model 3 of the SiO2/Si(001) interface, Si atom (bonded to 1 H at 1.49 Å and 3 Si at 2.27 to 2.36 Å; bonded to the added H; 2.0 Å into the Si from the interface) at a Si vacancy with added 2 H (charge +2; 2.9 Å into the Si from the interface) in a stack by HSE06 (remark: one small model of the interface; atoms move off their sites) => q_Si (IAO, ground state) 0.02 e
SiO2 on a 4H-SiC(1-100) substrate, Si atom (bonded to 3 C at 1.84 to 1.88 Å; 2.1 Å from the defect's centre; 1.7 Å into the 4H-SiC from the interface) at a C vacancy (charge +2; 3.7 Å into the 4H-SiC from the interface) in a stack by HSE06 (remark: one small model of the interface) => q_Si (IAO, ground state) 0.96 e